Calculated properties

Within r²SCAN, Y8RuZn2 (space group C2/m) is found to have a plasma frequency of 1.85 eV, a rms Fermi velocity of 2.58 ×10⁵ m/s, a resistivity times mean free path of 39.3 ×10⁻¹⁶ Ω m², a lowest plasma frequency of 1.74 eV, a highest plasma frequency of 2.03 eV and a resistivity times mean free path along best axis of 34.3 ×10⁻¹⁶ Ω m². Within r²SCAN, SrTaRuAs2 (space group I-4m2) is found to have a plasma frequency of 2.78 eV, a rms Fermi velocity of 3.44 ×10⁵ m/s, a resistivity times mean free path of 23.4 ×10⁻¹⁶ Ω m², a lowest plasma frequency of 1.22 eV, a highest plasma frequency of 3.30 eV and a resistivity times mean free path along best axis of 17.1 ×10⁻¹⁶ Ω m². TiNbC (space group R-3m) was studied in r²SCAN, where its plasma frequency equals 3.46 eV, its rms Fermi velocity equals 3.50 ×10⁵ m/s, its resistivity times mean free path equals 15.2 ×10⁻¹⁶ Ω m², its lowest plasma frequency equals 2.86 eV, its highest plasma frequency equals 3.73 eV and its resistivity times mean free path along best axis equals 13.2 ×10⁻¹⁶ Ω m². MgCuBi (space group P6_3mc) was studied in r²SCAN, where its plasma frequency equals 2.94 eV, its rms Fermi velocity equals 6.31 ×10⁵ m/s, its resistivity times mean free path equals 36.8 ×10⁻¹⁶ Ω m², its lowest plasma frequency equals 2.89 eV, its highest plasma frequency equals 3.03 eV and its resistivity times mean free path along best axis equals 35.0 ×10⁻¹⁶ Ω m². α-La3Al11 was studied in r²SCAN, where its plasma frequency equals 3.45 eV, its rms Fermi velocity equals 5.94 ×10⁵ m/s, its resistivity times mean free path equals 26.6 ×10⁻¹⁶ Ω m², its lowest plasma frequency equals 3.27 eV, its highest plasma frequency equals 3.67 eV and its resistivity times mean free path along best axis equals 25.6 ×10⁻¹⁶ Ω m². SrCuMnTe3 (space group Cmcm) was studied in r2SCAN+rVV10, where its plasma frequency equals 2.20 eV, its rms Fermi velocity equals 3.41 ×10⁵ m/s, its resistivity times mean free path equals 36.6 ×10⁻¹⁶ Ω m², its lowest plasma frequency equals 1.78 eV, its highest plasma frequency equals 2.39 eV and its resistivity times mean free path along best axis equals 31.1 ×10⁻¹⁶ Ω m². La2Ni5Pt5 (space group Pmmm) was studied in r²SCAN, where its plasma frequency equals 3.94 eV, its rms Fermi velocity equals 3.87 ×10⁵ m/s, its resistivity times mean free path equals 14.2 ×10⁻¹⁶ Ω m², its lowest plasma frequency equals 3.21 eV, its highest plasma frequency equals 4.81 eV and its resistivity times mean free path along best axis equals 9.85 ×10⁻¹⁶ Ω m². Within r²SCAN, YZrGa (space group P4/nmm) is found to have a plasma frequency of 3.04 eV, a rms Fermi velocity of 3.34 ×10⁵ m/s, a resistivity times mean free path of 19.5 ×10⁻¹⁶ Ω m², a lowest plasma frequency of 2.32 eV, a highest plasma frequency of 3.34 eV and a resistivity times mean free path along best axis of 16.6 ×10⁻¹⁶ Ω m². BaSr2Au2 (space group P21/m) was studied in r²SCAN, where its plasma frequency equals 2.61 eV, its rms Fermi velocity equals 3.88 ×10⁵ m/s, its resistivity times mean free path equals 30.5 ×10⁻¹⁶ Ω m², its lowest plasma frequency equals 2.22 eV, its highest plasma frequency equals 2.90 eV and its resistivity times mean free path along best axis equals 25.6 ×10⁻¹⁶ Ω m². Within r2SCAN+rVV10, Ca2GaGeAs (space group P2_1/m) is found to have a plasma frequency of 0.35 eV, a rms Fermi velocity of 2.50 ×10⁵ m/s, a lowest plasma frequency of 0.18 eV, a highest plasma frequency of 0.52 eV and a resistivity times mean free path along best axis of 601 ×10⁻¹⁶ Ω m². Within r²SCAN, SrSc4 (space group I4/mmm) is found to have a plasma frequency of 1.79 eV, a rms Fermi velocity of 2.89 ×10⁵ m/s, a resistivity times mean free path of 46.1 ×10⁻¹⁶ Ω m², a lowest plasma frequency of 0.36 eV, a highest plasma frequency of 2.18 eV and a resistivity times mean free path along best axis of 31.1 ×10⁻¹⁶ Ω m². BaNiScS3 (space group Cmcm) was studied in r²SCAN, where its plasma frequency equals 1.21 eV, its rms Fermi velocity equals 2.36 ×10⁵ m/s, its resistivity times mean free path equals 83.4 ×10⁻¹⁶ Ω m², its lowest plasma frequency equals 0.09 eV, its highest plasma frequency equals 2.08 eV and its resistivity times mean free path along best axis equals 28.4 ×10⁻¹⁶ Ω m². ZrMnNi4 (space group F-43m) was studied in r²SCAN, where its plasma frequency equals 3.25 eV, its rms Fermi velocity equals 3.00 ×10⁵ m/s, its resistivity times mean free path equals 15.5 ×10⁻¹⁶ Ω m² and its spin polarisation of current equals -2 %. Within r²SCAN, SrAu6Zn6 (space group Immm) is found to have a plasma frequency of 5.69 eV, a rms Fermi velocity of 8.88 ×10⁵ m/s, a resistivity times mean free path of 14.1 ×10⁻¹⁶ Ω m², a lowest plasma frequency of 5.15 eV, a highest plasma frequency of 6.51 eV and a resistivity times mean free path along best axis of 11.3 ×10⁻¹⁶ Ω m². Within r²SCAN, Sc4AsSe2S (space group P2/m) is found to have a plasma frequency of 3.96 eV, a rms Fermi velocity of 5.02 ×10⁵ m/s, a resistivity times mean free path of 16.7 ×10⁻¹⁶ Ω m², a lowest plasma frequency of 3.31 eV, a highest plasma frequency of 4.27 eV and a resistivity times mean free path along best axis of 14.5 ×10⁻¹⁶ Ω m². Within r²SCAN, ScNbSi2 (space group P2/c) is found to have a plasma frequency of 2.40 eV, a rms Fermi velocity of 3.09 ×10⁵ m/s, a resistivity times mean free path of 30.1 ×10⁻¹⁶ Ω m², a lowest plasma frequency of 2.15 eV, a highest plasma frequency of 2.74 eV and a resistivity times mean free path along best axis of 28.8 ×10⁻¹⁶ Ω m². ScTi4Pt5 (space group P4/mmm) was studied in r²SCAN, where its plasma frequency equals 4.85 eV, its rms Fermi velocity equals 4.83 ×10⁵ m/s, its resistivity times mean free path equals 10.6 ×10⁻¹⁶ Ω m², its lowest plasma frequency equals 4.69 eV, its highest plasma frequency equals 5.15 eV and its resistivity times mean free path along best axis equals 10.3 ×10⁻¹⁶ Ω m². Within r²SCAN, La2Pt3 (space group Fdd2) is found to have a plasma frequency of 2.14 eV, a rms Fermi velocity of 3.01 ×10⁵ m/s, a resistivity times mean free path of 34.6 ×10⁻¹⁶ Ω m², a lowest plasma frequency of 2.04 eV, a highest plasma frequency of 2.26 eV and a resistivity times mean free path along best axis of 32.2 ×10⁻¹⁶ Ω m². Nb3Fe2 (space group P4/mmm) was studied in r²SCAN, where its plasma frequency equals 4.57 eV, its rms Fermi velocity equals 3.92 ×10⁵ m/s, its resistivity times mean free path equals 10.5 ×10⁻¹⁶ Ω m², its lowest plasma frequency equals 3.43 eV, its highest plasma frequency equals 5.05 eV and its resistivity times mean free path along best axis equals 8.61 ×10⁻¹⁶ Ω m². Within r²SCAN, Cr5Al8 (space group R3m) is found to have a plasma frequency of 1.46 eV, a rms Fermi velocity of 2.17 ×10⁵ m/s, a resistivity times mean free path of 57.3 ×10⁻¹⁶ Ω m², a lowest plasma frequency of 1.44 eV, a highest plasma frequency of 1.47 eV and a resistivity times mean free path along best axis of 55.8 ×10⁻¹⁶ Ω m². Within r2SCAN+rVV10, Hg2GaCl (space group P21/m) is found to have a plasma frequency of 3.37 eV, a rms Fermi velocity of 10.0 ×10⁵ m/s, a resistivity times mean free path of 45.3 ×10⁻¹⁶ Ω m², a lowest plasma frequency of 0.89 eV, a highest plasma frequency of 4.36 eV and a resistivity times mean free path along best axis of 28.7 ×10⁻¹⁶ Ω m². Ba2NiIn (space group Cm) was studied in r2SCAN+rVV10, where its plasma frequency equals 2.29 eV, its rms Fermi velocity equals 3.04 ×10⁵ m/s, its resistivity times mean free path equals 32.4 ×10⁻¹⁶ Ω m², its lowest plasma frequency equals 1.43 eV, its highest plasma frequency equals 2.78 eV and its resistivity times mean free path along best axis equals 22.7 ×10⁻¹⁶ Ω m². MgPd2Bi (space group Fm-3m) was studied in r²SCAN, where its plasma frequency equals 5.16 eV, its rms Fermi velocity equals 7.45 ×10⁵ m/s and its resistivity times mean free path equals 14.3 ×10⁻¹⁶ Ω m². Within r2SCAN+rVV10, Ba2UTiS6 (space group C2/m) is found to have a plasma frequency of 0.75 eV, a rms Fermi velocity of 1.25 ×10⁵ m/s, a resistivity times mean free path of 123 ×10⁻¹⁶ Ω m², a lowest plasma frequency of 0.63 eV, a highest plasma frequency of 0.86 eV and a resistivity times mean free path along best axis of 105 ×10⁻¹⁶ Ω m².